[r2SCAN] KPZn [P63/mmc]: theoretical density = 3.11 g/cm^3, energy relative to competing phases = -106 meV atom⁻¹, cohesion energy = 2.50 eV atom⁻¹
[HSE06] AgAlCdTe3 [C222]: cell volume per atom = 32.2 Å³ per atom
[r2SCAN+rVV10 with independent particles and HSE06's gap] ordered Mg0.75Zn0.25Se [P-43m]: ν_d = 16.1
[r2SCAN] C2N4Zr9 [P-3c1]: bulk modulus B_0 = 197 GPa
[r2SCAN] YPtGe [Pnma]: intermediate-to-maximum principal plasma frequency ratio = 0.77, integrated solar absorptance A_sol of an optically flat surface = 50 %, light transmittance τ_v of a layer of thickness 10 nm under daylight illumination = 35 %, plasmonic quality factor −ε_1/ε_2 at 633 nm = 0.00, reflectivity at 633 nm = 43 %, polarised reflectance contrast ΔR at 633 nm = 18 points
[HSE06] Ag2HgSe3SnTe [Cm]: calculated band gap = 0.28 eV
[r2SCAN+rVV10] NaBiO2 [C2/c]: shear modulus = 26 GPa, E-modulus = 67 GPa
[r2SCAN+rVV10] RbTl2Sn2 [I4/mmm]: cell volume per atom = 33.2 Å³ per atom